compound & space group & case & method & remark & result \\
\hline
ferroelectric orthorhombic HfO2 & - & O-site Si, at the 4a Wyckoff position with 3 Hf + 1 O neighbours, average distance 2.21 Å & r2SCAN with HSE06 band edges & an unsure finite-size correction; the host's gap may be too narrow & (+6/+2) thermodynamic transition level above the valence band edge 3.36 eV; (+6/+2) thermodynamic transition level below the conduction band edge 2.72 eV \\
MgO & Fm-3m, #225 & Mg-site Pd, energetically preferred configuration in each charge state & DD-r2SCAN & not checked against measurements & (0/-1) thermodynamic transition level above the valence band edge 5.59 eV; linear pressure coefficient of ε(0/-1) − E_VBM 31 meV/GPa; linear pressure coefficient of E_CBM − ε(0/-1) 34 meV/GPa \\
4H-SiC & P63mc & F on C's site, on the hexagonal site of C, net spin 1 μB at charge 0 and 0 μB at charge -1, in a metastable form at charge 0 & DFT (r2SCAN) & this method missed its lab check & (0/-1) thermodynamic transition level above the valence band edge 2.52 eV; (0/-1) thermodynamic transition level below the conduction band edge 0.09 eV \\
vanadium on W's site beside a vacancy of Se in free-standing monolayer 2H-WSe2 & - & - & hybrid DFT (HSE06) & such values missed their lab check & (-1/-2) thermodynamic transition level above the valence band edge 2.15 eV; (-1/-2) thermodynamic transition level below the conduction band edge -0.07 eV; ε(-1/-2) − E_vac -3.33 eV \\
bixbyite Y2O3 & - & Y-site Ru, 8a site, CN = 6 (O), d_avg = 2.28 Å & hybrid DFT (HSE06) & less sure for a partly filled d or f shell; the host's gap may be too narrow & (+2/+1) thermodynamic transition level above the valence band edge 1.84 eV; (+2/+1) thermodynamic transition level below the conduction band edge 3.81 eV; (+1/0) thermodynamic transition level above the valence band edge 2.88 eV; (+1/0) thermodynamic transition level below the conduction band edge 2.77 eV; (0/-1) thermodynamic transition level above the valence band edge 3.83 eV; (0/-1) thermodynamic transition level below the conduction band edge 1.83 eV \\
substitutional Co–S vacancy complex, with Co at the Mo site, in freestanding monolayer 2H-MoS2 & - & - & rev-vdW-DF2 & such values missed their lab check & (+1/0) thermodynamic transition level above the valence band edge 0.30 eV; (+1/0) thermodynamic transition level below the conduction band edge 1.42 eV; ε(+1/0) − E_vac -5.86 eV; (0/-1) thermodynamic transition level above the valence band edge 1.40 eV; (0/-1) thermodynamic transition level below the conduction band edge 0.32 eV; ε(0/-1) − E_vac -4.76 eV \\
2H-MoSe2 & - & Mo-site P & DD-RSH-CAM & a charge may not be stable; this method missed its lab check & (+1/0) thermodynamic transition level above the valence band edge 0.03 eV; (+1/0) thermodynamic transition level below the conduction band edge 1.35 eV; (0/-1) thermodynamic transition level above the valence band edge 0.47 eV; (0/-1) thermodynamic transition level below the conduction band edge 0.91 eV \\
lithium ad-atom on a single freestanding sheet of 2H-phase MoTe2 & - & - & dielectric-dependent range-separated hybrid r2SCAN & the defect holds the carrier little better than the perfect sheet does; such values missed their lab check & (0/-1) thermodynamic transition level above the valence band edge 1.87 eV; (0/-1) thermodynamic transition level below the conduction band edge 0.04 eV; ε(0/-1) − E_vac -3.53 eV \\
α-quartz SiO2 & - & O-site N, total magnetic moment 1 μB for q = 0 and 0 μB for q = -1 & HISS & this method missed its lab check & (0/-1) thermodynamic transition level above the valence band edge 4.54 eV; (0/-1) thermodynamic transition level below the conduction band edge 4.44 eV \\
ZrHfO4 & P2_1, #4 & interstitial Al atom, alloy with an ordered atomic arrangement & r2SCAN with HSE06 band edges + a polaron self-interaction correction & a lower state may be missing; a charge may not be stable; the host's gap may be too narrow; the carriers probably lie mostly on the host's atoms & (+2/+1) thermodynamic transition level above the valence band edge 4.48 eV; (+2/+1) thermodynamic transition level below the conduction band edge 1.23 eV \\
Pd adatom on a freestanding h-BN monolayer & - & - & hybrid DFT (HSE06) & such values missed their lab check & (+1/0) thermodynamic transition level above the valence band edge 0.33 eV; ε(+1/0) − E_vac -6.24 eV; (0/-1) thermodynamic transition level above the valence band edge 5.20 eV; ε(0/-1) − E_vac -1.37 eV \\
Cu_W defect in a free-standing 2H-WS2 monolayer & - & - & dielectric-dependent range-separated hybrid r2SCAN & such values missed their lab check & (-1/-2) thermodynamic transition level above the valence band edge 2.83 eV; (-1/-2) thermodynamic transition level below the conduction band edge 0.10 eV; ε(-1/-2) − E_vac -3.60 eV \\
an extra Li atom in densified amorphous SiO2 & - & mean over cells' lowest sites & PBEsol on r2SCAN geometries & not checked against measurements; the glass is a bond-switching model; charge or spin leaves the guest in some cells & (+1/0) thermodynamic transition level above the valence band edge 4.95 eV \\
α-Al2O3 & R-3c, #167 & interstitial Ir atom, total magnetic moment 0 μB for q = -1 and 1 μB for q = -2 & hybrid DFT (HSE06) & the same atoms are lower as another defect & (-1/-2) thermodynamic transition level above the valence band edge 7.12 eV; (-1/-2) thermodynamic transition level below the conduction band edge 0.99 eV \\
zinc-blende BP & F-43m, #216 & interstitial N atom & DD-RSH-CAM & a lower state may be missing; this method missed its lab check & (+1/-1) thermodynamic transition level above the valence band edge 1.15 eV; (+1/-1) thermodynamic transition level below the conduction band edge 0.80 eV \\
free-standing monolayer phosphorene with an Bi adatom & - & - & dielectric-dependent range-separated hybrid r2SCAN & such values missed their lab check & (+1/0) thermodynamic transition level above the valence band edge 0.96 eV; (+1/0) thermodynamic transition level below the conduction band edge 1.19 eV; ε(+1/0) − E_vac -4.79 eV; (0/-1) thermodynamic transition level above the valence band edge 1.85 eV; (0/-1) thermodynamic transition level below the conduction band edge 0.30 eV; ε(0/-1) − E_vac -3.91 eV \\
Zn2SnO4 & P4122 & Sb on Zn's site, on the 4c site with 4 O neighbours at a mean 1.99 Å & G₀W₀@r2SCAN + r2SCAN relaxation energies & a charge may not be stable; the host's gap may be too narrow; not converged with the cell's size; not checked against measurements & (+2/+1) thermodynamic transition level above the valence band edge 2.02 eV \\
AlSb & F-43m, #216 & interstitial Mo atom & G₀W₀@r2SCAN + r2SCAN+rVV10 relaxation energies & a lower state may be missing; spin-orbit coupling matters here, and is left out; less sure for a partly filled d or f shell; not converged with the cell's size; not checked against measurements & (+1/0) thermodynamic transition level above the valence band edge 0.62 eV \\
C-type Sc2O3 & - & O-site As & G₀W₀@r2SCAN + r2SCAN relaxation energies & an unsure finite-size correction; the host's gap may be too narrow; not converged with the cell's size; not checked against measurements & (+5/+4) thermodynamic transition level above the valence band edge 1.96 eV; (+4/+3) thermodynamic transition level above the valence band edge 2.09 eV \\
zinc-blende CdS & - & S-site C & hybrid DFT (HSE06) & - & (0/-1) thermodynamic transition level above the valence band edge 1.18 eV; (0/-1) thermodynamic transition level below the conduction band edge 0.93 eV \\
Zn_Sn in free-standing puckered monolayer SnS & - & - & r2SCAN+rVV10 & depends on the cell's size; the carrier is lower when delocalised; one charge is never the lowest in HSE06 (negative U); such values missed their lab check & (+1/0) thermodynamic transition level above the valence band edge -0.29 eV; (+1/0) thermodynamic transition level below the conduction band edge 2.16 eV; ε(+1/0) − E_vac -5.24 eV \\
zinc-blende AlP & F-43m & S on P's site & DD-RSH-CAM + a hydrogenic model with r2SCAN's band mass & this method missed its lab check & (+1/0) thermodynamic transition level above the valence band edge 2.44 eV; (+1/0) thermodynamic transition level below the conduction band edge 0.05 eV \\
quartz-type GeO2 & - & interstitial Ru atom & r2SCAN with HSE06 band edges & a lower state may be missing; less sure for a partly filled d or f shell; the host's gap may be too narrow & (+1/0) thermodynamic transition level above the valence band edge 3.63 eV; (+1/0) thermodynamic transition level below the conduction band edge 1.86 eV \\
cubic diamond (C) & - & interstitial Mn atom & r2SCAN with HSE06 band edges & a lower state may be missing; less sure for a partly filled d or f shell; the host's gap may be too narrow & (+1/0) thermodynamic transition level above the valence band edge 1.92 eV; (+1/0) thermodynamic transition level below the conduction band edge 3.38 eV; (0/-1) thermodynamic transition level above the valence band edge 3.49 eV; (0/-1) thermodynamic transition level below the conduction band edge 1.81 eV \\
zinc-blende SiGe & - & interstitial Si, ordered compound, not a random alloy, M_tot(q = +1) = 1 μB, M_tot(q = 0) = 0 μB & DD-r2SCAN & one charge is never the lowest (negative U) & (+1/0) thermodynamic transition level above the valence band edge 0.14 eV; (+1/0) thermodynamic transition level below the conduction band edge 0.96 eV \\
rhombohedral Sb2Te3 & R-3m & interstitial Al & r2SCAN+rVV10 with HSE06 band edges & an unsure finite-size correction; a lower state may be missing; spin-orbit coupling matters here, and is left out; a charge may not be stable; this method missed its lab check & (+3/+1) thermodynamic transition level above the valence band edge 0.10 eV; (+3/+1) thermodynamic transition level below the conduction band edge 0.33 eV \\
cubic perovskite TiSrO3 & - & interstitial Ru atom & r2SCAN with HSE06 band edges & a lower state may be missing; less sure for a partly filled d or f shell; the host's gap is unsure & (+4/+3) thermodynamic transition level above the valence band edge 0.90 eV; (+4/+3) thermodynamic transition level below the conduction band edge 2.43 eV; (+3/+1) thermodynamic transition level above the valence band edge 2.03 eV; (+3/+1) thermodynamic transition level below the conduction band edge 1.30 eV; (+1/0) thermodynamic transition level above the valence band edge 2.52 eV; (+1/0) thermodynamic transition level below the conduction band edge 0.82 eV \\
YAG (Al5Y3O12) & Ia-3d, #230 & Y-site Ti & r2SCAN with HSE06 band edges & less sure for a partly filled d or f shell; the host's gap may be too narrow; this method missed its lab check & (+1/0) thermodynamic transition level above the valence band edge 3.30 eV; (+1/0) thermodynamic transition level below the conduction band edge 2.95 eV; (0/-1) thermodynamic transition level above the valence band edge 5.01 eV; (0/-1) thermodynamic transition level below the conduction band edge 1.24 eV \\
substitutional defect Mo_Pt in an unsupported 1T-PtSe2 sheet one monolayer thick & - & - & r2SCAN+rVV10 + spin-orbit coupling & such values missed their lab check & (+1/0) thermodynamic transition level above the valence band edge 0.15 eV; (+1/0) thermodynamic transition level below the conduction band edge 1.25 eV; ε(+1/0) − E_vac -5.60 eV; (0/-1) thermodynamic transition level above the valence band edge 0.96 eV; (0/-1) thermodynamic transition level below the conduction band edge 0.44 eV; ε(0/-1) − E_vac -4.79 eV \\
alpha-GeSe & Pnma, #62 & interstitial Ru atom & DD-RSH-CAM & a lower state may be missing; less sure for a partly filled d or f shell; a charge may not be stable; this method missed its lab check & (-1/-2) thermodynamic transition level above the valence band edge 0.91 eV; (-1/-2) thermodynamic transition level below the conduction band edge 0.38 eV \\
Al7InN8 & Cm, #8 & interstitial C atom, alloy with an ordered atomic arrangement & hybrid DFT (HSE06) & a lower state may be missing; the host's gap may be too narrow; this method missed its lab check & (0/-1) thermodynamic transition level above the valence band edge 3.66 eV; (0/-1) thermodynamic transition level below the conduction band edge 0.89 eV; (-1/-2) thermodynamic transition level above the valence band edge 4.01 eV; (-1/-2) thermodynamic transition level below the conduction band edge 0.54 eV \\
interstitial In in a-SiCN:H with 39 at.% H & - & mean over the most stable site of each cell & PBEsol on r2SCAN geometries & not checked against measurements; the glass is a bond-switching model; inside a band & (+3/+1) thermodynamic transition level above the valence band edge -0.66 eV \\